a-In–Ga–Zn–O with cation ratio In:Ga:Zn = 2:1:3, O atom (bonded to 1 In and 2 Ga at 1.80 to 2.09 Å), undefected host, quenched structure no. 6 by r²SCAN with semicore states (remark: such values missed their lab check; a learned potential made the glass) => quadrupole coupling C_Q of ¹⁷O 4.99 MHz
a-In–Ga–Zn–O with cation ratio In:Ga:Zn = 5:1:6, O atom (bonded to 1 In and 3 Zn; 3.56 Å from the defect) (the lower in coupling of 2 such) at interstitial H (charge -1; as a hydroxyl; nearest metals Zn at 2.3 Å, Zn at 2.6 Å, In at 2.7 Å, In at 2.9 Å and In at 2.9 Å) by LAK on r²SCAN geometries (remark: such values missed their lab check; a learned potential made the glass; it may ionize in a larger cell; metals trap two of the electrons, and in HSE06 such forms are almost never as stable as charge +1; includes a lasting rearrangement of the glass) => quadrupole coupling C_Q of ¹⁷O -1.80 MHz
reaction Si3H8* → SiH3SiH2* + SiH3* on Ni-terminated δ-Ni2Si(100) (axes b < a < c) precovered with 2.9 PF3 per nm², surface cell area 1.05 nm² by optB88-vdW//rev-vdW-DF2 (remark: not checked against measurements; the layer rearranges into a higher form than its reference, and a lower one may exist; an adsorbate has partly split; it may split as it lands) => reaction energy (each species adsorbed separately) -1.01 eV
alpha-quartz SiO2 in P3221, Al on Si's site next to C on Si's site, in its lowest form at each charge by DD-r²SCAN (remark: the supercell may bias an open shell's anisotropy; not checked against measurements) => lowest principal value of the elastic dipole (positive if it expands the crystal) (charge +1, Fermi level at the valence band top) -5.8 eV, middle principal value of the elastic dipole (positive if it expands the crystal) (charge +1, Fermi level at the valence band top) -3.8 eV, highest principal value of the elastic dipole (positive if it expands the crystal) (charge +1, Fermi level at the valence band top) 7.8 eV
wet-etch step in which HF in water breaks the Si-Ge bond of the SiGe cluster model SiH(GeH3)F-GeH3, 3 additional explicit water molecules, 1 M etchant, associative mechanism by ωB97M-V/C-PCM//B3LYP-D4 (remark: this method missed its lab check; ωB97M-V's barriers for Ge and SiGe are far above those from measured etch rates) => Gibbs energy barrier at 25 °C (largest rise from the reactants or any minimum reached first) 89.0 kJ/mol, log10 of the Eyring rate per bond in s⁻¹ (25 °C, 1 mol/L of etchant) -2.8
non-crystalline AlF3, ligand transfer F* + Zn(C2H5)2 → C2H5* + ZnF(C2H5), which hands C2H5 to a top Al atom (originally bonded to 5 F), 1.39 nm² surface cell by r²SCAN+rVV10 (remark: this method missed its lab check on barriers; a lower path may exist; a more strongly bound state lies off this path; one site of one small amorphous model; the barrier may be largely the molecule's release from another site; the saddle may be that of another motion) => overall barrier (largest rise from any state to a later one, desorption included) 1.74 eV
a-In–Ga–Zn–O with cation ratio In:Ga:Zn = 5:1:3, In atom (bonded to 5 O and 1 H; to 5 O without the defect; 1.96 Å from the defect) at interstitial H (charge -1; as H on metal; nearest metals In at 2.0 Å, In at 2.0 Å, Zn at 2.6 Å, Zn at 3.0 Å and Ga at 3.2 Å) by HSE06 on r²SCAN geometries (remark: such values missed their lab check, which had only other elements; a learned potential made the glass; usually not the lowest form at this charge) => quadrupole coupling C_Q of ¹¹⁵In 165 MHz
gaseous Mg(NHMe)(NEtMe), name: (ethylmethylamido)(methylamido)magnesium by CCSD(T)//ωB97X-D3(BJ) (remark: not checked against measurements) => vertical ionization energy 7.46 eV, adiabatic ionization energy 7.19 eV, adiabatic electron affinity 0.33 eV, anion vertical detachment energy 0.95 eV
V_Si near the nitrided SiO2/4H-SiC interface on the polar faces, 0.6 Å into the 4H-SiC from interface 1, the Si face, (0001), of 4H-SiC against nitrided SiO2, at a site bonded to 3 C + 1 N by TASK (remark: one site in one model; one charge is only metastable; the same calculation in HSE06 missed its lab check) => transition level above valence band of 4H-SiC (-3/-4) 3.15 eV
4H-SiC in P6_3mc, Mg–vacancy complex (Mg_Si–Vac_Si), both defects at cubic (k) sites of the Si sublattice, net magnetic moment 1 μB at q = -1 and 2 μB at q = -2, not the lowest-energy form but a metastable one at q = -2 by DFT (r2SCAN) (remark: the same atoms are lower as another defect; may be a broken-symmetry spin state; the spin is unsure; the pair isn't bound at some charges; one vibration describes it poorly; such barriers missed their lab check, and real ones can be far lower) => classical capture barrier from the configuration-coordinate curves (electron capture at charge -1) 1.95 eV, Marcus capture barrier (electron capture at charge -1) 0.62 eV
H-passivated Si(110) (one H per top-layer Si) after substitution of F for H at 2.4 nm⁻², recoil ejection of SiF from the surface, recoil group: whole SiF, direction: outward normal, Si-Si bonds to surface: 3, depth of group's Si below highest atom: 1.31 Å, cell: 1.25 nm², temperature: 0 K by DFT (r2SCAN) => mean length of its Si-Si bonds to the surface (before the kick) 2.34 Å, Si-F bond length within the group (before the kick) 1.63 Å, total Bader charge of the group (before the kick) -0.15 e
cation-codoped polar orthorhombic HfO2 containing Sr (6.25% of cation sites) and Nb (12.5% of cation sites), stress-free, one Hf26Nb4Sr2O64 SQS, homogeneous ferroelectric reversal, oxygen shifting across the cation planes via the Pbcm phase by DFT (r2SCAN) (remark: the same calculation in r2SCAN+rVV10 missed its lab check; real films switch at far lower fields) => intrinsic coercive field from the path's steepest slope (forward) 15.4 MV/cm, intrinsic coercive field from the path's steepest slope (backward) 16.9 MV/cm
Al(N(CH3)2)3Cl* → Al(N(CH3)2)2Cl* + N(CH3)2* on the Al-terminated Ni2Al3(10-11) surface by r²SCAN+rVV10//rev-vdW-DF2 (remark: the same calculation in rev-vdW-DF2 missed its lab check) => activation barrier from the adsorbed reactant 0.61 eV
amorphous In-Zn mixed oxide with a molar In-to-Zn ratio of 1:5, Zn atom (bonded to 3 O and 1 H; to 4 O without the defect; 1.69 Å from the defect) at an O vacancy holding one H (charge +1; as H on metal; the missing O was bonded to 4 Zn; nearest metals Zn at 1.9 Å, Zn at 2.0 Å, Zn at 2.2 Å, Zn at 2.3 Å and Zn at 2.7 Å) by HSE06 on r²SCAN geometries (remark: such values missed their lab check; a learned potential made the glass) => quadrupole coupling C_Q of ⁶⁷Zn 8.5 MHz
a 4-atom Zn cluster on hydroxylated α-Al2O3(0001), with 15.3 bridging OH per nm², lowest form found, unreacted with the surface by r²SCAN+rVV10 (remark: this method missed its lab check) => binding energy per atom against isolated adatoms (positive if bound) 0.32 eV, energy to detach one atom as an isolated adatom 0.82 eV, energy per atom relative to the bulk metal 1.09 eV, binding energy per atom against free atoms (positive if bound) 0.59 eV, energy to split into adsorbed clusters of 2 and 2 atoms 1.25 eV
clean aluminum (111) surface, ordered monolayer of the carboxylic acid C5H10O2 (R-COOH → RCOO* + ½ H2, R = butyl), 1-molecule cell, 3.63 molecules/nm² by rev-vdW-DF2 (remark: not checked against measurements) => work function of the uncoated surface 4.25 eV
a-In–Ga–Zn–O with cation ratio In:Ga:Zn = 1:2:1, Ga atom (bonded to 5 O at 1.91 to 2.00 Å), undefected host, quenched structure no. 8 by LAK on r²SCAN geometries (remark: such values missed their lab check; a learned potential made the glass) => quadrupole coupling C_Q of ⁷¹Ga 22.6 MHz
ZnF2(110) with one added ZnF2 unit, ligand transfer F* + HCl → Cl* + HF, which hands Cl to the added Zn atom (originally bonded to 5 F), 1.65 nm² cell by RPBE//r²SCAN+rVV10 (remark: not checked against measurements; the product has a lower form) => reaction energy (from the most strongly bound state found to the separated products) 0.52 eV
amorphous In-Ga mixed oxide with a molar In-to-Ga ratio of 2:1, O atom (bonded to 3 In; 3.77 Å from the defect) at an O vacancy (charge 0; the missing O was bonded to 3 In and 1 Ga; nearest metals In at 2.0 Å, In at 2.1 Å, In at 2.1 Å, Ga at 2.3 Å and Ga at 4.0 Å) by DFT (r2SCAN) (remark: not checked against measurements; a learned potential made the glass; it may ionize in a larger cell; with the core hole its sign may differ) => initial-state O 1s binding-energy shift (relative to its element's mean in the defect-free film) -0.72 eV, initial-state O 1s binding-energy shift (relative to the same atom without the defect) 0.02 eV
wurtzite GaN in P6_3mc, O–F complex (O_N–F_i), charge 0, Cs symmetry, atom: the defect's O, with 3 Ga and 1 F as neighbours by DFT (r2SCAN) => on-site force constant (stiffest axis, with all other atoms held) 26.1 eV/Å², on-site force constant (middle axis, with all other atoms held) 11.0 eV/Å², on-site force constant (softest axis, with all other atoms held) 5.45 eV/Å²
a 4-atom Zn cluster on W(110), with half a layer of O in threefold hollows (2×1), lowest form found, unreacted with the surface by RPBE (remark: the same calculation in r2SCAN+rVV10 missed its lab check; a larger cell may hold a lower, longer shape; a cluster changed between flat and heaped in this method; the flat form isn't level) => binding energy per atom against isolated adatoms (positive if bound) 0.14 eV, energy to detach one atom as an isolated adatom 0.02 eV, energy per atom relative to the bulk metal 0.24 eV, binding energy per atom against free atoms (positive if bound) 0.50 eV, energy to split into adsorbed clusters of 2 and 2 atoms 0.11 eV
a free-standing (011) film of 8 cation layers cut from polar orthorhombic (Pca21) HfO2, polar axis c, bare by r²SCAN+rVV10 (remark: not checked against measurements; it may have no barrier to the lower form; only metastable) => mean bond length of O bound to 2 cations (at the polarization's positive face) 2.00 Å, mean Bader charge of O bound to 2 cations (at the polarization's positive face) -1.28 e, mean bond length of O bound to 3 cations (at the polarization's positive face) 2.13 Å, mean Bader charge of O bound to 3 cations (at the polarization's positive face) -1.32 e
single Al atom adsorbed at the B step edge (triangular microfacet) of Rh(111) by transition-state theory on PBEsol (remark: the same calculation in r2SCAN+rVV10 missed its lab check on barriers; the prefactor is assumed, and may be tenfold off) => rate per path of descending the step by exchange (25 °C) 480000 s⁻¹, rate per path of descending the step by exchange (100 °C) 1.2e+07 s⁻¹, rate per path of descending the step by exchange (250 °C) 4.5e+08 s⁻¹, rate per path of descending the step by exchange (400 °C) 3.4e+09 s⁻¹
solid Fe2(hmds)2(NHtBu)2, crystalline molecular solid, P21/c, 2 formula units per primitive unit cell, crystallographic disorder removed in the model by rev-vdW-DF2 (remark: the crystal's bond lengths may be wrong, to judge by measurements) => density 1.158 g/cm³, lattice constant along the unique axis 9.341 Å